r2SCAN meta-GGA run on BP (R-3m) finished: total energy per atom referenced to the zinc-blende (B3) structure = 107.2 meV/atom